{"formula": "Al7Ca3Mg2", "sg": "C2/m, no. 12", "xc": "HSE03", "density of states within about 0.4 eV of the Fermi energy [states/eV per atom]": 0.368}